{"formula": "SiO2(101) (α-cristobalite, 4.9 single silanols/nm²)", "case": "band of the Si-O stretch of OH bonded to Si (mixed with the motion of the slab's own bonds; the lower in wavenumber of 2 such; one mode per cell) at the reacting site after the step O-H* + HfCl4 → O-HfCl3* + HCl, 1.6 nm² cell", "xc": "rev-vdW-DF2", "remark": "the product may have lower forms", "mean length of the stretching bonds [Å]": 1.647}